DFT results

ωB97M-V/SMD//B3LYP-D4 predicts that the aqueous cleavage of the B-O bond of BF2-OSi(OH)3 (a cluster model of borosilicate glass) by H3PO4 (3 further explicit waters, etchant at 1 mol/L, associative path) (remark: this method missed its lab check; no saddle was found, so a constrained structure stands in for it) has an electronic energy of the first transition state relative to the separated reactants (B-O forms and H transfer) of -51.7 kJ/mol and an electronic energy of the third transition state relative to the separated reactants (B-O breaks) of -30.8 kJ/mol. r²SCAN+rVV10 gives the etch step (*Si)2(*SiBr)SiBr → the surface without it + SiBr2(g) (SiBr2 leaving, with its neighbour's Br; once the site has reacted with 1 Br2) on clean Si(100) surface in the p(2×2) buckled-dimer reconstruction (1.18 nm² cell) (remark: not checked against measurements; for the first to leave a perfect terrace; it's only for a move to another site) a reaction energy (to the adsorbed products, before desorption) of 2.70 eV. RPBE gives Ag3 cluster on Al(111) (unreacted with the surface) (remark: the same calculation in r2SCAN+rVV10 missed its lab check) an energy of the heaped or upright form less the flat-lying form of 0.58 eV. RPBE predicts that the Ag-doped (11-21)[1-100] symmetric tilt GB in hcp Ru (one solute atom per 0.84 nm²) (remark: only its sign in r2SCAN was checked against measurements) has a Rice-Wang change in the work of separation per solute atom (negative if embrittling) (solute left where the cleavage finds it) of -2.01 eV. r2SCAN predicts that an In atom (bonded to 6 O; 3.47 Å from the defect) at interstitial H (charge -1; as a hydroxyl; nearest metals In at 2.6 Å, Ga at 2.6 Å, In at 2.8 Å, In at 2.8 Å and In at 3.1 Å) in amorphous oxide of In and Ga in the atomic ratio 3:1 (remark: such values missed their lab check, which had only other elements; a learned potential made the glass; it may ionize in a larger cell; metals trap two of the electrons, and in HSE06 such forms are almost never as stable as charge +1; includes a lasting rearrangement of the glass) has a quadrupole coupling C_Q of ¹¹⁵In of 215 MHz and a field-gradient asymmetry η of 0.83. harmonic transition-state theory on RPBE//rev-vdW-DF2 gives transfer of the cyclo-CCHCHCHCH ligand from the Co adatom of Co(cyclo-CCHCHCHCH)* to the Co(0001) surface (remark: the saddle has no imaginary mode on a rigid slab) a log10 of the forward rate constant in s⁻¹ (200 °C) of 5.0, a log10 of the forward rate constant in s⁻¹ (300 °C) of 6.3, a log10 of the forward rate constant in s⁻¹ (400 °C) of 7.3 and a log10 of the backward rate constant in s⁻¹ (300 °C, per site at unit coverages) of 10.8. ωB97X-D3(BJ) gives gaseous HfCl(NH2)3⁺ (doublet, cation of: triamidochlorohafnium) a zero-point energy of 2.056 eV. HSE06 on r²SCAN geometries predicts that a Zn atom (bonded to 4 O; 3.73 Å from the defect) (the lower in coupling of 2 such) at an O vacancy holding one H (charge +1; as H on metal; the missing O was bonded to 4 Zn; nearest metals Zn at 2.0 Å, Zn at 2.0 Å, Zn at 2.0 Å, Zn at 3.0 Å and Zn at 3.4 Å) in amorphous multicomponent oxide with In, Ga and Zn cations in a mole ratio of 1:1:4 (remark: such values missed their lab check; a learned potential made the glass) has a quadrupole coupling C_Q of ⁶⁷Zn of -33.1 MHz. PBEsol on r²SCAN+rVV10 geometries predicts that the (10-10)-oriented 180° domain wall in Al0.926Y0.037B0.037N with the wurtzite structure (the zigzag inversion boundary IDB*, one random arrangement of 216 sites) (remark: not checked against measurements) has a wall energy of 228 mJ/m² and a mean barrier for the wall to move one step, held flat of 481 mJ/m². r2SCAN gives an In atom (bonded to 5 O and 1 H; to 6 O without the defect; 2.00 Å from the defect) at an O vacancy holding two H (charge +2; as one H on metal and a hydroxyl; the missing O was bonded to 4 In; nearest metals In at 1.9 Å, In at 2.2 Å, In at 2.3 Å, In at 2.5 Å and In at 3.7 Å) in In2O3 (amorphous) (remark: not checked against measurements; a learned potential made the glass; without the cell's charged background, about 0.2 eV higher per unit of positive charge; with the core hole its sign may differ) an initial-state In 1s binding-energy shift (relative to its element's mean in the defect-free film) of 0.39 eV and an initial-state In 1s binding-energy shift (relative to the same atom without the defect) of 0.75 eV. ωB97M-V//ωB97X-D3(BJ) gives the gas-phase dissociative ionization e⁻ + Hf(SMe)4 → Hf(SMe)3 + SMe⁺ + 2 e⁻ (remark: not checked against measurements) a thermochemical threshold energy at 0 K of 13.20 eV. harmonic transition-state theory on optB88-vdW//rev-vdW-DF2 gives the reaction Mo(PhEt)2* → Mo(cyclo[C(CHCH3)CHCHCHCHCH])(PhEt)* + H* on Mo(110) precovered with 9.1 NH per nm² (1.75 nm² cell, PhEt: ethylbenzene) (remark: the same calculation in rev-vdW-DF2 missed its lab check on clean surfaces' barriers; the program warned about an electronic state; the layer rearranges into a higher form than its reference, and a lower one may exist; may be too fast, as any rise to the separated fragments isn't counted) a log10 of the forward rate constant in s⁻¹ (200 °C) of 5.7, a log10 of the forward rate constant in s⁻¹ (300 °C) of 6.9 and a log10 of the forward rate constant in s⁻¹ (400 °C) of 7.7. HSE06 on r²SCAN geometries predicts that an O atom (bonded to 1 In, 1 Ga and 2 Zn; 2.46 Å from the defect) at interstitial H (charge -1; as H on metal; nearest metals Ga at 1.6 Å, Zn at 2.0 Å, In at 2.7 Å, Zn at 3.0 Å and Zn at 3.3 Å) in amorphous multicomponent oxide with In, Ga and Zn cations in a mole ratio of 4:2:3 (remark: such values missed their lab check; a learned potential made the glass; usually not the lowest form at this charge) has a quadrupole coupling C_Q of ¹⁷O of -2.56 MHz. rev-vdW-DF2 with HSE06 band edges predicts that a Ti atom occupying a Mo lattice site in 2H-MoTe2 (with the pure elements as reservoirs) (remark: not checked against measurements) has a formation energy with Fermi level in mid gap of -0.78 eV and a most stable charge with Fermi level in mid gap of -1 e. ωB97X-D3(BJ) gives gaseous SiH2(OMe2) (name: (dimethyl ether)dihydridosilicon) a Si-H distance (center to ligand) of 1.529 Å, a Si-O distance of 1.990 Å, a H-Si-H angle of 93 degrees and a H-Si-O angle of 89 degrees. rev-vdW-DF2 gives SiBrCl3 on the Si/Ti-terminated C54 TiSi2(131) surface (a < b < c setting) a zero-point energy change on adsorption of 0 eV, a net Bader charge on the adsorbate of -0.19 e, a work function change on adsorption (one adsorbate per 1.11 nm²) of -0.40 eV and a highest harmonic wavenumber of the adsorbate of 588 cm-1.